* reaction RuO(tmm)* → Ru(tmm)* + O* on Ru(10-11), tmm: trimethylenemethane: r2SCAN+rVV10//rev-vdW-DF2 (remark: this method puts whole depositions too far uphill) reaction energy for separately adsorbed reactants and products -0.14 eV
* reaction cyclo[C(CH2CH3)(O)CHCHCHCHCH]* → PhEt* + O* on Mo(110), PhEt: ethylbenzene: r2SCAN+rVV10//rev-vdW-DF2 (remark: not checked against measurements) reaction energy for separately adsorbed reactants and products -1.88 eV